DFT results

MgZr2Pt4Zn (space group R-3m), R-3m order with 50% unlike pairs | HSEsol (remark: doubtful: it includes the strain energy of another functional's geometry) | energy relative to the R-3m order with 100% unlike pairs 33.86 meV/atom